Compound, Space group, Theory, Effective mass of electrons [m_0]
GaAl3BAs5, R3m, DFT (r2SCAN), 0.11
CsNaHgS2, I-4m2, DFT-PBEsol, 0.19